Relaxed structures from a DFT study of Ir(CH2CHCH2)3 adsorbed on Ir(100)

They can include metastable forms and reference structures, such as a clean host or a free molecule. Learned potentials proposed many of the starting structures, and made any amorphous part.

A slab (C9H15Ir126), relaxed in rev-vdW-DF2 with the first 75 atoms held:
150
Lattice="13.643 0 0 0 13.643 0 0 0 27.5" pbc="T T F"
Ir 0 0 6
Ir 2.729 0 6
Ir 5.457 0 6
Ir 8.186 0 6
Ir 10.914 0 6
Ir 0 2.729 6
Ir 2.729 2.729 6
Ir 5.457 2.729 6
Ir 8.186 2.729 6
Ir 10.914 2.729 6
Ir 0 5.457 6
Ir 2.729 5.457 6
Ir 5.457 5.457 6
Ir 8.186 5.457 6
Ir 10.914 5.457 6
Ir 0 8.186 6
Ir 2.729 8.186 6
Ir 5.457 8.186 6
Ir 8.186 8.186 6
Ir 10.914 8.186 6
Ir 0 10.914 6
Ir 2.729 10.914 6
Ir 5.457 10.914 6
Ir 8.186 10.914 6
Ir 10.914 10.914 6
Ir 1.364 1.364 7.929
Ir 4.093 1.364 7.929
Ir 6.822 1.364 7.929
Ir 9.55 1.364 7.929
Ir 12.279 1.364 7.929
Ir 1.364 4.093 7.929
Ir 4.093 4.093 7.929
Ir 6.822 4.093 7.929
Ir 9.55 4.093 7.929
Ir 12.279 4.093 7.929
Ir 1.364 6.822 7.929
Ir 4.093 6.822 7.929
Ir 6.822 6.822 7.929
Ir 9.55 6.822 7.929
Ir 12.279 6.822 7.929
Ir 1.364 9.55 7.929
Ir 4.093 9.55 7.929
Ir 6.822 9.55 7.929
Ir 9.55 9.55 7.929
Ir 12.279 9.55 7.929
Ir 1.364 12.279 7.929
Ir 4.093 12.279 7.929
Ir 6.822 12.279 7.929
Ir 9.55 12.279 7.929
Ir 12.279 12.279 7.929
Ir 0 0 9.859
Ir 2.729 0 9.859
Ir 5.457 0 9.859
Ir 8.186 0 9.859
Ir 10.914 0 9.859
Ir 0 2.729 9.859
Ir 2.729 2.729 9.859
Ir 5.457 2.729 9.859
Ir 8.186 2.729 9.859
Ir 10.914 2.729 9.859
Ir 0 5.457 9.859
Ir 2.729 5.457 9.859
Ir 5.457 5.457 9.859
Ir 8.186 5.457 9.859
Ir 10.914 5.457 9.859
Ir 0 8.186 9.859
Ir 2.729 8.186 9.859
Ir 5.457 8.186 9.859
Ir 8.186 8.186 9.859
Ir 10.914 8.186 9.859
Ir 0 10.914 9.859
Ir 2.729 10.914 9.859
Ir 5.457 10.914 9.859
Ir 8.186 10.914 9.859
Ir 10.914 10.914 9.859
Ir 1.365 1.363 11.811
Ir 4.09 1.356 11.82
Ir 6.818 1.37 11.811
Ir 9.548 1.364 11.82
Ir 12.282 1.366 11.806
Ir 1.362 4.098 11.809
Ir 4.089 4.097 11.803
Ir 6.833 4.092 11.823
Ir 9.545 4.09 11.825
Ir 12.278 4.095 11.809
Ir 1.364 6.822 11.815
Ir 4.089 6.824 11.809
Ir 6.823 6.819 11.812
Ir 9.552 6.819 11.813
Ir 12.279 6.822 11.812
Ir 1.363 9.549 11.812
Ir 4.092 9.55 11.81
Ir 6.822 9.548 11.81
Ir 9.553 9.549 11.808
Ir 12.28 9.549 11.812
Ir 1.367 12.277 11.813
Ir 4.095 12.281 11.825
Ir 6.823 12.277 11.82
Ir 9.547 12.277 11.82
Ir 12.28 12.274 11.805
Ir 2.717 0 13.637
Ir 0.001 2.729 13.63
Ir 2.72 2.731 13.629
Ir 10.931 2.728 13.626
Ir 5.431 2.753 13.607
Ir 2.73 5.456 13.631
Ir 5.455 5.465 13.629
Ir 8.187 5.469 13.638
Ir 10.916 5.457 13.633
Ir 13.641 5.457 13.631
Ir 0 8.186 13.631
Ir 2.729 8.188 13.631
Ir 5.456 8.183 13.63
Ir 8.188 8.186 13.631
Ir 10.914 8.186 13.632
Ir -0.001 10.915 13.632
Ir 2.728 10.912 13.633
Ir 5.457 10.899 13.628
Ir 8.188 10.899 13.633
Ir 10.914 10.915 13.631
Ir 10.931 13.641 13.618
Ir 13.641 13.642 13.63
Ir 5.468 0.009 13.688
Ir 8.179 0.004 13.68
Ir 8.18 2.721 13.705
C 6.09 0.205 15.718
C 7.53 0.599 15.652
C 7.858 2.063 15.727
H 5.441 0.956 16.192
H 11.198 1.336 16.228
H 8.862 2.337 16.163
H 7.056 2.678 16.155
H 5.943 12.858 16.172
H 8.232 13.472 16.166
H 10.309 12.659 16.252
C 10.939 0.879 17.192
C 10.432 13.21 17.195
Ir 8.777 0.822 17.751
H 11.432 1.298 18.071
H 6.8 2.528 18.439
H 9.269 11.816 18.407
C 9.824 12.758 18.426
H 6.045 0.854 18.627
C 6.934 1.48 18.723
H 9.16 2.935 19.365
H 10.332 12.963 19.375
C 9.176 1.858 19.562
C 7.937 1.133 19.663
H 10.021 1.524 20.17
H 7.848 0.242 20.289

A slab (C9H15Ir126), relaxed in rev-vdW-DF2 with the first 75 atoms held:
150
Lattice="13.643 0 0 0 13.643 0 0 0 27.5" pbc="T T F"
Ir 0 0 6
Ir 2.729 0 6
Ir 5.457 0 6
Ir 8.186 0 6
Ir 10.914 0 6
Ir 0 2.729 6
Ir 2.729 2.729 6
Ir 5.457 2.729 6
Ir 8.186 2.729 6
Ir 10.914 2.729 6
Ir 0 5.457 6
Ir 2.729 5.457 6
Ir 5.457 5.457 6
Ir 8.186 5.457 6
Ir 10.914 5.457 6
Ir 0 8.186 6
Ir 2.729 8.186 6
Ir 5.457 8.186 6
Ir 8.186 8.186 6
Ir 10.914 8.186 6
Ir 0 10.914 6
Ir 2.729 10.914 6
Ir 5.457 10.914 6
Ir 8.186 10.914 6
Ir 10.914 10.914 6
Ir 1.364 1.364 7.929
Ir 4.093 1.364 7.929
Ir 6.822 1.364 7.929
Ir 9.55 1.364 7.929
Ir 12.279 1.364 7.929
Ir 1.364 4.093 7.929
Ir 4.093 4.093 7.929
Ir 6.822 4.093 7.929
Ir 9.55 4.093 7.929
Ir 12.279 4.093 7.929
Ir 1.364 6.822 7.929
Ir 4.093 6.822 7.929
Ir 6.822 6.822 7.929
Ir 9.55 6.822 7.929
Ir 12.279 6.822 7.929
Ir 1.364 9.55 7.929
Ir 4.093 9.55 7.929
Ir 6.822 9.55 7.929
Ir 9.55 9.55 7.929
Ir 12.279 9.55 7.929
Ir 1.364 12.279 7.929
Ir 4.093 12.279 7.929
Ir 6.822 12.279 7.929
Ir 9.55 12.279 7.929
Ir 12.279 12.279 7.929
Ir 0 0 9.859
Ir 2.729 0 9.859
Ir 5.457 0 9.859
Ir 8.186 0 9.859
Ir 10.914 0 9.859
Ir 0 2.729 9.859
Ir 2.729 2.729 9.859
Ir 5.457 2.729 9.859
Ir 8.186 2.729 9.859
Ir 10.914 2.729 9.859
Ir 0 5.457 9.859
Ir 2.729 5.457 9.859
Ir 5.457 5.457 9.859
Ir 8.186 5.457 9.859
Ir 10.914 5.457 9.859
Ir 0 8.186 9.859
Ir 2.729 8.186 9.859
Ir 5.457 8.186 9.859
Ir 8.186 8.186 9.859
Ir 10.914 8.186 9.859
Ir 0 10.914 9.859
Ir 2.729 10.914 9.859
Ir 5.457 10.914 9.859
Ir 8.186 10.914 9.859
Ir 10.914 10.914 9.859
Ir 1.358 1.372 11.801
Ir 4.095 1.365 11.82
Ir 6.813 1.356 11.824
Ir 9.556 1.37 11.805
Ir 12.277 1.367 11.812
Ir 1.362 4.098 11.81
Ir 4.091 4.095 11.81
Ir 6.826 4.094 11.807
Ir 9.552 4.095 11.809
Ir 12.279 4.093 11.814
Ir 1.363 6.817 11.81
Ir 4.091 6.822 11.811
Ir 6.825 6.821 11.809
Ir 9.552 6.82 11.81
Ir 12.279 6.821 11.814
Ir 1.357 9.544 11.802
Ir 9.557 9.546 11.806
Ir 12.277 9.548 11.813
Ir 4.095 9.55 11.819
Ir 6.819 9.553 11.821
Ir 1.36 12.278 11.802
Ir 4.103 12.28 11.848
Ir 6.811 12.277 11.837
Ir 9.555 12.278 11.806
Ir 12.278 12.278 11.809
Ir 2.691 0.013 13.62
Ir 8.216 0.002 13.622
Ir 10.919 0.001 13.629
Ir 13.639 0 13.629
Ir 0.002 2.729 13.632
Ir 2.725 2.729 13.631
Ir 8.19 2.731 13.63
Ir 10.914 2.73 13.632
Ir 5.456 2.755 13.625
Ir -0.001 5.457 13.632
Ir 2.728 5.457 13.632
Ir 5.458 5.459 13.627
Ir 8.187 5.457 13.631
Ir 10.915 5.457 13.631
Ir 0.002 8.185 13.631
Ir 2.725 8.186 13.63
Ir 5.457 8.169 13.629
Ir 8.191 8.184 13.63
Ir 10.914 8.184 13.632
Ir 2.697 10.903 13.618
Ir 8.208 10.911 13.624
Ir 10.918 10.914 13.63
Ir 13.641 10.915 13.63
Ir 5.488 0.043 13.708
Ir 5.473 10.877 13.703
H 3.799 12.457 15.633
C 5.463 11.077 15.844
C 5.639 13.635 15.896
C 4.852 12.404 15.968
H 5.171 0.963 16.104
H 4.835 10.257 16.216
H 6.495 11.009 16.209
H 6.689 13.569 16.196
H 2.826 0.832 16.289
H 1.953 12.223 16.945
C 2.778 0.537 17.348
C 2.281 12.914 17.729
H 4.048 2.154 18.072
Ir 4.453 13.05 18.074
C 3.47 1.275 18.371
H 7.231 12.496 18.477
H 1.839 12.757 18.715
H 6.094 11.09 18.84
C 6.264 12.172 18.867
H 3.048 1.329 19.379
C 5.597 12.955 19.856
C 4.241 12.572 20.133
H 6.009 0.258 20.214
H 3.982 11.51 20.203
H 3.632 13.225 20.765

A slab (C9H15Ir126), relaxed in rev-vdW-DF2 with the first 75 atoms held:
150
Lattice="13.643 0 0 0 13.643 0 0 0 27.5" pbc="T T F"
Ir 0 0 6
Ir 2.729 0 6
Ir 5.457 0 6
Ir 8.186 0 6
Ir 10.914 0 6
Ir 0 2.729 6
Ir 2.729 2.729 6
Ir 5.457 2.729 6
Ir 8.186 2.729 6
Ir 10.914 2.729 6
Ir 0 5.457 6
Ir 2.729 5.457 6
Ir 5.457 5.457 6
Ir 8.186 5.457 6
Ir 10.914 5.457 6
Ir 0 8.186 6
Ir 2.729 8.186 6
Ir 5.457 8.186 6
Ir 8.186 8.186 6
Ir 10.914 8.186 6
Ir 0 10.914 6
Ir 2.729 10.914 6
Ir 5.457 10.914 6
Ir 8.186 10.914 6
Ir 10.914 10.914 6
Ir 1.364 1.364 7.929
Ir 4.093 1.364 7.929
Ir 6.822 1.364 7.929
Ir 9.55 1.364 7.929
Ir 12.279 1.364 7.929
Ir 1.364 4.093 7.929
Ir 4.093 4.093 7.929
Ir 6.822 4.093 7.929
Ir 9.55 4.093 7.929
Ir 12.279 4.093 7.929
Ir 1.364 6.822 7.929
Ir 4.093 6.822 7.929
Ir 6.822 6.822 7.929
Ir 9.55 6.822 7.929
Ir 12.279 6.822 7.929
Ir 1.364 9.55 7.929
Ir 4.093 9.55 7.929
Ir 6.822 9.55 7.929
Ir 9.55 9.55 7.929
Ir 12.279 9.55 7.929
Ir 1.364 12.279 7.929
Ir 4.093 12.279 7.929
Ir 6.822 12.279 7.929
Ir 9.55 12.279 7.929
Ir 12.279 12.279 7.929
Ir 0 0 9.859
Ir 2.729 0 9.859
Ir 5.457 0 9.859
Ir 8.186 0 9.859
Ir 10.914 0 9.859
Ir 0 2.729 9.859
Ir 2.729 2.729 9.859
Ir 5.457 2.729 9.859
Ir 8.186 2.729 9.859
Ir 10.914 2.729 9.859
Ir 0 5.457 9.859
Ir 2.729 5.457 9.859
Ir 5.457 5.457 9.859
Ir 8.186 5.457 9.859
Ir 10.914 5.457 9.859
Ir 0 8.186 9.859
Ir 2.729 8.186 9.859
Ir 5.457 8.186 9.859
Ir 8.186 8.186 9.859
Ir 10.914 8.186 9.859
Ir 0 10.914 9.859
Ir 2.729 10.914 9.859
Ir 5.457 10.914 9.859
Ir 8.186 10.914 9.859
Ir 10.914 10.914 9.859
Ir 1.366 1.364 11.82
Ir 4.096 1.369 11.813
Ir 6.825 1.355 11.82
Ir 9.549 1.363 11.811
Ir 12.276 1.366 11.807
Ir 1.369 4.091 11.823
Ir 4.083 4.094 11.821
Ir 6.826 4.098 11.803
Ir 9.553 4.097 11.809
Ir 12.278 4.095 11.809
Ir 1.363 6.819 11.813
Ir 4.092 6.82 11.812
Ir 6.826 6.824 11.809
Ir 9.551 6.822 11.815
Ir 12.278 6.823 11.812
Ir 1.361 9.55 11.808
Ir 4.093 9.548 11.81
Ir 6.823 9.55 11.81
Ir 9.551 9.549 11.811
Ir 12.278 9.549 11.812
Ir 1.368 12.279 11.821
Ir 4.091 12.278 11.821
Ir 6.819 12.281 11.825
Ir 9.547 12.277 11.812
Ir 12.277 12.274 11.805
Ir 8.197 0 13.637
Ir 10.915 -0.001 13.629
Ir 8.195 2.731 13.629
Ir 10.914 2.728 13.63
Ir 13.628 2.731 13.627
Ir 5.484 2.753 13.604
Ir 2.728 5.47 13.637
Ir 5.459 5.464 13.629
Ir 8.184 5.456 13.631
Ir 10.917 5.457 13.631
Ir 13.642 5.458 13.633
Ir 0 8.186 13.631
Ir 2.727 8.186 13.63
Ir 5.458 8.183 13.63
Ir 8.186 8.188 13.631
Ir 10.914 8.186 13.631
Ir 0 10.914 13.631
Ir 2.727 10.899 13.633
Ir 5.457 10.899 13.628
Ir 8.187 10.913 13.632
Ir 10.915 10.916 13.632
Ir 13.627 13.64 13.62
Ir 2.735 0.005 13.686
Ir 5.446 0.007 13.691
Ir 2.732 2.725 13.7
C 4.824 0.189 15.723
C 3.39 0.612 15.656
C 3.107 2.083 15.713
H 2.078 2.416 16.12
H 3.934 2.694 16.094
H 5.495 0.925 16.191
H 4.952 12.839 16.174
H 2.678 13.563 16.238
H 13.22 1.03 16.397
H 0.504 13.08 16.424
C 0.248 0.367 16.949
Ir 2.128 1.207 17.722
H 3.786 3.399 18.167
C 0.269 0.419 18.365
H 4.961 1.199 18.36
H 1.648 12.378 18.662
C 3.368 2.597 18.782
H 13.275 1.119 18.91
C 4.02 1.354 18.892
H 1.429 3.565 19.024
C 1.342 13.364 19.024
C 2.006 2.666 19.254
H 3.855 0.71 19.756
H 1.464 13.506 20.101
H 1.753 2.201 20.213

A slab (C9H15Ir126), relaxed in rev-vdW-DF2 with the first 75 atoms held:
150
Lattice="13.643 0 0 0 13.643 0 0 0 27.5" pbc="T T F"
Ir 0 0 6
Ir 2.729 0 6
Ir 5.457 0 6
Ir 8.186 0 6
Ir 10.914 0 6
Ir 0 2.729 6
Ir 2.729 2.729 6
Ir 5.457 2.729 6
Ir 8.186 2.729 6
Ir 10.914 2.729 6
Ir 0 5.457 6
Ir 2.729 5.457 6
Ir 5.457 5.457 6
Ir 8.186 5.457 6
Ir 10.914 5.457 6
Ir 0 8.186 6
Ir 2.729 8.186 6
Ir 5.457 8.186 6
Ir 8.186 8.186 6
Ir 10.914 8.186 6
Ir 0 10.914 6
Ir 2.729 10.914 6
Ir 5.457 10.914 6
Ir 8.186 10.914 6
Ir 10.914 10.914 6
Ir 1.364 1.364 7.929
Ir 4.093 1.364 7.929
Ir 6.822 1.364 7.929
Ir 9.55 1.364 7.929
Ir 12.279 1.364 7.929
Ir 1.364 4.093 7.929
Ir 4.093 4.093 7.929
Ir 6.822 4.093 7.929
Ir 9.55 4.093 7.929
Ir 12.279 4.093 7.929
Ir 1.364 6.822 7.929
Ir 4.093 6.822 7.929
Ir 6.822 6.822 7.929
Ir 9.55 6.822 7.929
Ir 12.279 6.822 7.929
Ir 1.364 9.55 7.929
Ir 4.093 9.55 7.929
Ir 6.822 9.55 7.929
Ir 9.55 9.55 7.929
Ir 12.279 9.55 7.929
Ir 1.364 12.279 7.929
Ir 4.093 12.279 7.929
Ir 6.822 12.279 7.929
Ir 9.55 12.279 7.929
Ir 12.279 12.279 7.929
Ir 0 0 9.859
Ir 2.729 0 9.859
Ir 5.457 0 9.859
Ir 8.186 0 9.859
Ir 10.914 0 9.859
Ir 0 2.729 9.859
Ir 2.729 2.729 9.859
Ir 5.457 2.729 9.859
Ir 8.186 2.729 9.859
Ir 10.914 2.729 9.859
Ir 0 5.457 9.859
Ir 2.729 5.457 9.859
Ir 5.457 5.457 9.859
Ir 8.186 5.457 9.859
Ir 10.914 5.457 9.859
Ir 0 8.186 9.859
Ir 2.729 8.186 9.859
Ir 5.457 8.186 9.859
Ir 8.186 8.186 9.859
Ir 10.914 8.186 9.859
Ir 0 10.914 9.859
Ir 2.729 10.914 9.859
Ir 5.457 10.914 9.859
Ir 8.186 10.914 9.859
Ir 10.914 10.914 9.859
Ir 1.371 1.364 11.83
Ir 4.082 1.362 11.844
Ir 6.826 1.365 11.801
Ir 9.55 1.365 11.809
Ir 12.273 1.365 11.804
Ir 1.367 4.091 11.821
Ir 4.092 4.092 11.818
Ir 6.828 4.099 11.803
Ir 9.551 4.095 11.814
Ir 12.272 4.097 11.805
Ir 1.362 6.821 11.81
Ir 4.095 6.82 11.811
Ir 6.823 6.825 11.811
Ir 9.55 6.822 11.814
Ir 12.277 6.823 11.811
Ir 1.359 9.549 11.807
Ir 4.096 9.548 11.808
Ir 6.824 9.546 11.809
Ir 12.275 9.547 11.807
Ir 9.55 9.55 11.815
Ir 1.376 12.291 11.832
Ir 4.084 12.287 11.826
Ir 6.826 12.271 11.801
Ir 9.551 12.276 11.812
Ir 12.276 12.272 11.803
Ir 8.188 0 13.628
Ir 13.605 0 13.619
Ir 5.483 2.736 13.62
Ir 8.187 2.728 13.629
Ir 10.911 2.729 13.63
Ir 13.622 2.732 13.621
Ir 2.73 5.47 13.631
Ir 5.46 5.457 13.63
Ir 8.184 5.458 13.631
Ir 10.916 5.458 13.632
Ir 13.639 5.458 13.629
Ir -0.001 8.186 13.631
Ir 2.727 8.182 13.627
Ir 5.457 8.186 13.632
Ir 8.186 8.186 13.632
Ir 10.914 8.186 13.631
Ir 2.73 10.882 13.624
Ir 5.46 10.914 13.629
Ir 8.183 10.914 13.631
Ir 10.916 10.913 13.631
Ir 13.639 10.911 13.63
Ir 5.498 13.637 13.619
Ir 10.908 13.641 13.628
Ir 2.721 2.759 13.695
Ir 2.715 13.602 13.753
H 4.251 0.843 15.75
C 2.727 2.427 15.796
C 3.163 1.024 15.886
C 2.246 13.537 15.903
H 1.191 0.086 16.118
H 2.576 12.498 16.062
H 1.711 2.609 16.172
H 3.45 3.136 16.218
H 4.915 11.727 16.447
H 5.913 13.177 16.992
C 5.117 12.46 17.236
Ir 3.49 0.058 17.979
H 0.998 1.309 18.062
H 2.977 2.797 18.539
C 4.828 12.156 18.592
C 1.761 1.021 18.786
H 4.365 11.208 18.875
H 1.154 12.571 18.919
C 2.873 1.85 19.072
C 1.867 13.316 19.284
H 5.719 0.337 19.421
C 4.9 13.258 19.51
H 3.365 1.804 20.046
H 2.22 13.146 20.306
H 4.539 13.108 20.531
